Simulation summary

## Al2MgO4 spinel [Fd-3m, cubic], Sb dopant on an Al site (Sb_Al)
r²SCAN with HSE06 band edges results
zero-phonon line (ZPL) for hole capture at q = 0: 3.96 eV
lattice reorganization energy λ (h⁺ capture, initial q = 0): 1.35 eV
avg. phonon energy (h⁺ capture at q = 0): 69 meV
S (Huang–Rhys, lower bound) for h⁺ capture at q = 0: 19.5
classical barrier for nonradiative hole capture in charge state 0: 1.27 eV
FWHM at 300 K of the luminescence from hole capture by a centre of charge 0: 0.77 eV